Computed values

low-density a-InGaZnO₄ (ρ = 4.75 g/cm³), O atom (bonded to 2 In, 1 Ga and 1 Zn; 3.04 Å from the defect) at interstitial H (charge -1; as H on metal; nearest metals Ga at 1.7 Å, In at 2.0 Å, In at 2.4 Å, In at 3.2 Å and Ga at 3.4 Å)
functional: LAK on r2SCAN geometries
remark: such values missed their lab check; a learned potential made the glass; usually not the lowest form at this charge; the sign means little, as η is near 1
oxygen-17 quadrupolar coupling C_Q: -2.61 MHz

CH₃CHCH₂ on Si-terminated MnP-type RhSi(011), axes b < a < c
functional: detailed balance with unit sticking on rev-vdW-DF2
remark: this method missed its lab check on binding energies
log10 of the rate constant for desorption in s⁻¹ at 200 °C: 8.3
log10 of the rate constant for desorption in s⁻¹ at 300 °C: 9.9
log10 of the rate constant for desorption in s⁻¹ at 400 °C: 11.1

(Zn, Hf)-codoped w-AlN with Zn on 25% and Hf on 25% of cation sites, no applied stress, one SQS realization with cell contents Al₂₄Zn₁₂Hf₁₂N₄₈
functional: LDA
remark: the same calculation in HSE06 missed its lab check
calculated E_gap (counting any defect levels): 1.75 eV

m-ZrO₂(1̄11) hydroxylated with 4.5 bridging OH nm⁻², reaction MoCl5 → MoCl4* + Cl* at a full inhibitor layer of acetic acid (bound by AcOH + OH* → C2H3O2* + H2O; 4.5 per nm²), less one molecule per cell,, surface cell area 1.33 nm², p = 10 Pa
functional: transition-state theory on r2SCAN+rVV10
remark: not checked against measurements; a higher saddle may lie on the way; an unconfirmed saddle; the product can fall back, so it assumes a further step that takes 1 s; with estimated vibrations
log10 of the net turnover frequency in s⁻¹ at 250 °C, neglecting competing reactions: -7.1
log10 of the net turnover frequency in s⁻¹ at 400 °C, neglecting competing reactions: -8.6
log10 of the net turnover frequency in s⁻¹ at 550 °C, neglecting competing reactions: -9.5

CH3CH2CH2 adsorbed on Ru(10-15)
functional: rev-vdW-DF2
q_ads (Bader): -0.19 e
work function shift on adsorption at 1 adsorbate per 1.35 nm²: -0.49 eV
upper end of the adsorbate's harmonic vibrational spectrum: 3027 1/cm

elemental silicon, indium–tin complex (In_Si–Sn_Si), charge 0, spin 1/2, about C3v symmetry, nucleus: Si with 4 Si at 2.35 to 2.36 Å, 5.86 Å from the atom with the most spin, mean of 3 alike
functional: DD-PBE0 on HSE06 geometries
N↑ − N↓ in the atom's Voronoi cell: 0.015 electrons

the reaction CH3C(CH)N* → CH3C(C)N* + H* on Al/Ni-terminated NiAl(110)
functional: r2SCAN+rVV10//rev-vdW-DF2
remark: not checked against measurements
surface reaction energy ΔE, each adsorbate in its own cell: 0.42 eV

tetragonal Re₂Al in I4/mmm, Re_Al–V_Al defect complex
functional: RPBE
remark: the same calculation in r2SCAN missed its lab check on diffusion in compounds
defect formation energy (effective), E_f^eff, for the on-stoichiometry crystal at 300 °C: 3.73 eV

SiH₃ adsorbed on the Ir(111) surface with 3.1 preadsorbed acetylacetonate ligands per nm², 1.61 nm² cell, acac: acetylacetonate
functional: rev-vdW-DF2
remark: a bond is so stretched that an adsorbate may be little more than its pieces; the layer rearranges into a higher form than its reference, and a lower one may exist; the layer has a lower arrangement that the search missed; the search may have missed a lower arrangement of the layer
d(Si_ads–Ir_surf), shortest: 2.27 Å
d(H_ads–Ir_surf), shortest: 1.62 Å
d_max(Si-H) within the adsorbate: 1.90 Å

the reaction SiH3OC(CH3)(CHC(CH3)(O))* → SiH2OC(CH3)(CHC(CH3)(O))* + H* on Mo(110)
functional: r2SCAN+rVV10//rev-vdW-DF2
remark: not checked against measurements; a lower, chelated state may have been missed
surface reaction energy ΔE, each adsorbate in its own cell: -0.47 eV

the Σ3 (22-1)/(001)[1-10] asymmetric tilt grain boundary in bcc W
functional: r2SCAN
remark: not checked against measurements
work of separation (W_sep): 6.38 J/m2

Σ17[11̄0](223) symmetric tilt GB in BCC Ta
functional: r2SCAN
remark: may depend on the cell's size
radius of the largest empty sphere, measured to the nearest atom center: 2.12 Å

α-cristobalite SiO₂(101) slab bearing 4.9 single silanols (≡Si-OH) per square nanometer of surface, band of the umbrella of CH3 bonded to O (mixed with the antisymmetric deformation of CH3 bonded to C; one mode per cell) at the reacting site after the step O-H* + Hf(MeCp)2Me(OMe) → O-Hf(MeCp)2(OMe)* + CH4, simulation cell of 1.6 nm²
functional: r2SCAN+rVV10
remark: not checked against measurements; the product may have lower forms
IR intensity per cell with the field normal to the surface: 0.3 km/mol

isolated neutral Mo–Tc diatomic system, lowest electronic state found, head-on collision, vs. center-of-mass energy
functional: scalar-relativistic CCSD(T)
remark: not checked against measurements
classical turning point at 10 eV: 1.469 Å
classical turning point at 30 eV: 1.318 Å
classical turning point at 100 eV: 1.108 Å
classical turning point at 300 eV: 0.903 Å
classical turning point at 1000 eV: 0.675 Å
classical turning point at 3000 eV: 0.4784 Å

surface-fluorinated α-Al₂O₃(0001), 10.2 F nm⁻², reaction Al(NMe2)3* → Al vacancy + Al(NMe2)3(g) at a top Al atom (originally bonded to 3 F and 3 O), reconstructed surface, 1.37 nm² cell
functional: r2SCAN+rVV10
remark: not checked against measurements; a state may be metastable; the starting site has a lower form; the surface has many rebuilt forms, and lower ones may exist
energy to desorb the etch product: 5.89 eV

amorphous Si4O5N2, reaction Si-O + HF → Si-F + H-O of one molecule with one Si-O bond, at one 1.61 Å bond picked as typical, with the attacked Si bonded to 2 O and 2 N, and the leaving O to 2 Si at an angle of 167° to the bond
functional: transition-state theory on r2SCAN+rVV10
remark: not checked against measurements; a learned potential made the glass; other bonds change too; may be several orders of magnitude too high; a higher saddle may lie on the way; no tunnelling or back reaction
decadic logarithm of the rate coefficient in s⁻¹ for a molecule in the site neighbouring the bond at 25 °C: -12.0
decadic logarithm of the rate in s⁻¹, normalised per bond, with the dissolved molecules in equilibrium with 1 bar of gas at 25 °C: -12.6

AlN(101̄0) surface with every topmost Al capped by one NH₂ and every topmost N by one H, F atom (in F5W; bonded to W) of the adsorbed product of the step N-H* + WF6 → N-WF5* + HF, surface concentration Γ = 1.08 nm⁻²
functional: r2SCAN ΔSCF on r2SCAN+rVV10 geometries
remark: its lab check passed, but had no case like this; the product may have lower forms
F 1s core ionization energy (relative to the vacuum level of the surface with no adsorbate, calibrated using one experimental peak): 687.32 eV

gaseous MoCp(CO)2⁻, singlet, anion of: dicarbonyl(cyclopentadienyl)molybdenum
functional: ωB97X-D3(BJ)
minimum center–ligand bond length r(Mo–C): 1.909 Å
max. central atom-ligand distance d(Mo-C): 2.449 Å
angle between two Mo–C bonds: 88 °
carbon–molybdenum–cyclopentadienyl angle: 123 °

Si dangling bond (Ge, O, Si back bonds) near the interface in HfO₂/SiO₂/Si₀.₇₅Ge₀.₂₅(001) strained to match Si, 0.6 Å into the Si0.75Ge0.25 from interface 1, the upper (001) face of Si0.75Ge0.25 against SiO2, total charge 0, reaction: Si-H → bare Si + H on a nearby anion
functional: r2SCAN
remark: one path at one site in one model; the products have a lower arrangement; the same calculation in HSE06 missed its lab check
activation energy for the reverse reaction, Ea,r: 0.17 eV
reaction energy (negative = exothermic): 3.19 eV

gas-phase reaction Al(N(CH3)2)2(CH3) → Al(N(CH3)2)2 + CH3
functional: optB88-vdW//PBE0-D3(BJ)
remark: not checked against measurements
enthalpy change for the reaction at 298 K: 331.7 kJ mol⁻¹

dissociation of adsorbed SiCl₂F₂ into SiCl₂F* and F* on Si-terminated TaSi₂(101̄2)
functional: RPBE//rev-vdW-DF2
remark: the saddle is mainly another motion than the bond's breaking; the reactant is unbound in this method, so this means little
transition-state energy relative to the adsorbed reactant: 0.88 eV

reaction chain-C6* → 2 CCC* on Al/Co-terminated CoAl(110), chain-C6: a chain of bare carbon atoms
functional: harmonic transition-state theory on RPBE//rev-vdW-DF2
remark: the program warned about an electronic state
log10 kb (s⁻¹ per site, unit coverages) at 300 °C: -0.6

isolated neutral V–Te diatomic system, lowest-energy state found, with respect to the isolated atoms
functional: scalar-relativistic PBE0
remark: not checked against measurements
potential energy of interaction with the atoms 0.3 Å apart: 7710.9 eV
potential energy of interaction with the atoms 0.35 Å apart: 5204.8 eV
potential energy of interaction with the atoms 0.4 Å apart: 3654.3 eV
potential energy of interaction with the atoms 0.45 Å apart: 2653.8 eV
potential energy of interaction with the atoms 0.5 Å apart: 1960.2 eV
potential energy of interaction with the atoms 0.6 Å apart: 1072.8 eV

short-circuited W(110)/Hf₀.₅Zr₀.₅O₂(001)/W(110) capacitor with a monoclinic (P21/c) film, 8 cation planes thick, ordered alloy, clamped to the polar phase's lattice, twofold axis a along the polar phase's long axis, bcc W strained to fit the film, abrupt single-domain model
functional: r2SCAN+rVV10
remark: not checked against measurements
second in-plane principal strain ε2 of the electrode lattice-matched to the film (tension positive): 0.3 %
higher principal misfit strain in the electrode fitted to the film (+ tensile, − compressive): 2.1 %